| Crystal | Space group | Case | Theory | Result |
|---|---|---|---|---|
| NiRu2 | P4/nmm | - | PBEsol | N(E) within ~0.2 eV of E_F 1.231 states/eV per atom |
| TaNb5N6 | P-62m | -1.6% biaxial strain in the (0001) plane | LDA | mean atomic volume 10 Å³/atom |
| In6TeSe2S3 | Cm | uniaxial strain ε = -1.2% along [100] | HSE06@PBE | calculated E_g (direct) 1.081 eV |
| Ga5InPAs5 | Cm | -1.5% (010) biaxial strain | PBE | strain energy per atom 4.778 meV per atom; avg. in-plane stress (+ = tension) -2.058 GPa |